Computed values

cubic indium nitride (at 4.5 GPa) was studied in HSE06 hybrid DFT, where its calculated energy band gap equals 0.53 eV. In the lab, InN (zincblende, F-43m) at ambient pressure shows a band gap of 0.61 eV (direct).
Within HSE06@PBE, BAl₅N₅P (P3m1) (under uniaxial strain of +2.4% in the [0001] direction) is found to have a calculated energy band gap of 2.06 eV.
Within DFT-LDA, Al₄P₃ (R3̄m) (in the unit cell of Sn₄P₃) is found to have a calculated energy band gap of 0.00 eV.
ordered AlP₀.₈As₀.₂ (I4̄) (under uniaxial strain of -2.4% in the [001] direction) was studied in HSE06@PBE, where its calculated energy band gap equals 2.03 eV.
YBiSc₂In₂N₆ (C2) (at 2 GPa) was studied in HSE03, where its calculated energy band gap equals 1.98 eV.
CuAu-type NaBi was studied in PBEsol+SOC, where its calculated energy band gap equals 0.00 eV. In experiments on NaBi (P4/mmm), the band gap is 0 eV (L1_0, a metal, no gap).
tetragonal thallium indium diselenide (I4/mcm) was studied in r2SCAN meta-GGA, where its calculated energy band gap equals 1.04 eV. In the lab, it shows a band gap of 1.22 eV (single crystal, 300 K, indirect).
Within PBE0, InGaAs2 (P3m1) (+0.8% biaxial strain in the (0001) plane) is found to have a calculated energy band gap of 0.37 eV. Measurements on Ga0.5In0.5As (alloy, F-43m) find a band gap of 0.72 eV (polycrystal, 300 K, direct, n = 5e16 to 2.5e18 cm-3, photoconductivity).
Within HSE06@PBE, Hf2GeSiO8 (Pmmm) is found to have a calculated energy band gap of 3.10 eV.
A freestanding sheet of BiAsSe₂Te (biaxial strain ε∥ = +1%) was studied in DFT (PBE), where its calculated energy band gap equals 0.82 eV.
Within HSE06 hybrid DFT, Si₃Ge₂C₃ (Cmm2) ((001) in-plane biaxial strain of +1.5%, no out-of-plane cell relaxation) is found to have a calculated energy band gap of 0.44 eV.
Within PBEsol0, CaPbTi₂O₆ (Pmm2) is found to have a calculated energy band gap of 4.52 eV.